| formula | space group | method | result |
|---|---|---|---|
| MgPd₃P₂ | C2/m | r2SCAN | calculated band gap Eg 0.0 eV |
| YCu4Zn | F-43m | r2SCAN | Drude plasma energy ħΩ_p 4.75 eV; √⟨v_F²⟩ 5.48 ×10⁵ m/s; resistivity–mean free path product (ρλ) 12.3 ×10⁻¹⁶ Ω m² |
| ScZrCu2 | Cmcm | r2SCAN | maximum ρλ over the transport axes 49.7 ×10⁻¹⁶ Ω m²; current spin polarization 9 % |
| Ag2In4Ga | C2/m | r2SCAN | C46 3.8 GPa |
| potassium hexachlorotantalate(V) | C2/c | r2SCAN+rVV10 | E_form -1.9 eV/atom |
| Ba₃V₂N₄ | Imma | r2SCAN | EFG Vzz (V) -4.90 ×10²¹ V/m²; vanadium electric field gradient (EFG) asymmetry parameter 0.85; magnitude of the V quadrupole coupling constant 6.17 MHz; highest zero-field quadrupole resonance frequency of the V nuclei 1.22 MHz |
| Tl₆Si₂O₇ | P3̄ | r2SCAN | C15 -0.6 GPa |
| ScHf₃Zr₂ | P6̄2m | r2SCAN | CIELAB lightness L* 81; CIELAB red-green coordinate a* -2; b* value 1; CIELAB chroma 2 |
| Ba₃Ta₂VO₉ | P3̄m1 | r2SCAN+U | net magnetic moment μ 0.0 Bohr magnetons per atom |
| Mn₂IrGe | P4/mmm | r2SCAN | Mn 3d partial density of states at the Fermi level per eV per Mn atom 0.31; Ir 5d partial density of states at the Fermi level per eV per Ir atom 0.37; Ge 4s partial density of states at the Fermi level per eV per Ge atom 0.036; Ge 4p partial density of states at the Fermi level per eV per Ge atom 0.22 |
| MgAu6Zn6 | P6/mmm | r2SCAN | ε″ (interband, 0.5 eV) 150; ε″ (interband, 0.75 eV) 62; ε″ (interband, 1 eV) 36; ε″ (interband, 1.25 eV) 31; ε″ (interband, 1.5 eV) 34; ε″ (interband, 2 eV) 21 |
| PbBi₂Ta₂O₉ | Cmcm | r2SCAN | first-order pressure coefficient of the electronic gap -12.6 meV/GPa; calculated ∂Eg/∂(ln V) 1.27 eV; calculated volume deformation potential of the minimum direct band gap -1.19 eV; incompressibility K 101 GPa |